DFT results

Ag at the Σ19 (116) symmetric tilt grain boundary about [1-10] in bcc Mo, one impurity atom per 0.61 nm²
functional: RPBE
remark: the same calculation in r2SCAN missed its lab check
solute binding energy at the most stable site relative to a substitutional site in bulk Mo, negative if bound: -1.29 eV

initially bare monoclinic HfO2(-111), after adsorbing 5.3 HCl per nm², 1.31 nm² cell
functional: r²SCAN+rVV10
remark: a rebuilt layer, which a real surface needn't reach; from a provisional projection
mean ICOHP for Cl-Hf pairs where the added Cl binds to 2 Hf: -3.22 eV
average Cl–Hf ICOBI of added Cl atoms coordinated to 2 Hf: 0.48

surface reaction TiHF₃(ads) + H(ads) → TiF₃(ads) + H₂(ads) on γ-TiAl(110), Al-terminated
functional: harmonic transition-state theory on RPBE//rev-vdW-DF2
remark: may include the slab's own magnetism; the saddle is only one stage's, and another may be higher; DFT didn't follow the whole path
300 °C reverse rate constant per site at unit coverages, log10(k/s⁻¹): 6.9

a-InGaZnO (In:Ga:Zn = 3:1:2), O atom (bonded to 2 In and 1 Ga; to 3 In and 1 Ga without the defect; 1.92 Å from the defect) at an O vacancy (charge +2; the missing O was bonded to 2 In, 1 Ga and 1 Zn; nearest metals In at 2.1 Å, In at 2.3 Å, Ga at 2.4 Å, Zn at 2.9 Å and Ga at 3.3 Å)
functional: r²SCAN
remark: such values missed their lab check; a learned potential made the glass; includes a lasting rearrangement of the glass
¹⁷O quadrupole coupling constant (C_Q): 4.06 MHz
quadrupolar asymmetry parameter ηQ: 0.59

(0001)-oriented α-Al₂O₃ with its surface hydroxylated to 15.3 bridging OH per nm², Ge atom (bonded to 4 F, and to O of the surface) of intact adsorbed GeF4, coverage 0.73 × 10¹⁴ cm⁻²
functional: PBEsol ΔSCF on r²SCAN+rVV10 geometries
remark: its lab check passed, but had no case like this; a 3p hole stands in for the 3d one; less sure, as electrons probably drifted into a level that the hole pulls down
Ge 3d5/2 BE (vs. E_vac of the adsorbate-free surface, one-point calibration to experiment): 37.12 eV

nucleophilic attack by F⁻(aq) on the SiON model cluster Si(NH₂)₃-OSiH₃ with rupture of the Si–O bond, 1 M etchant, 3 more waters treated explicitly, associative channel
functional: ωB97M-V/SMD//B3LYP-D4
remark: this method missed its lab check
electronic part (gas phase) of the Gibbs activation barrier at 25 °C: -56.1 kJ/mol
solvation contribution to the Gibbs free energy of activation (implicit solvent, 25 °C): 59.3 kJ/mol
ZPE contribution to ΔG‡ at 25 °C: 9.4 kJ/mol
finite-temperature enthalpy correction to the Gibbs free energy barrier (without ZPVE) at 25 °C: -2.9 kJ/mol
entropy correction (-TΔS) to the Gibbs activation energy at 25 °C: 59.6 kJ/mol

wurtzite AlN (P6₃mc, hexagonal), point defect Ce_Al, +1 charge state, 1 × 10²⁰ defects per cm³, excluding scattering by free carriers, isotropic average
functional: HSE06 (partly with r²SCAN force constants) + T-matrix and Boltzmann transport
remark: the same calculation in r2SCAN missed its lab check on dopants that give free carriers; the defect's scattering is probably a little low
phononic thermal conductivity kph at 200 K: 138 W/m-K
phononic thermal conductivity kph at 400 K: 91.7 W/m-K
phononic thermal conductivity kph at 600 K: 68.7 W/m-K

4H-SiC, point defect Y_C, at the 2a Wyckoff position with 4 Si nearest neighbours, average distance 1.89 Å
functional: r²SCAN
number of unpaired electrons in the +5 charge state: 0.0
number of unpaired electrons in the +4 charge state: 1
number of unpaired electrons in the +3 charge state: 0.0
number of unpaired electrons in the +2 charge state: 1
number of unpaired electrons in the +1 charge state: 0.0
number of unpaired electrons in the -1 charge state: 0.0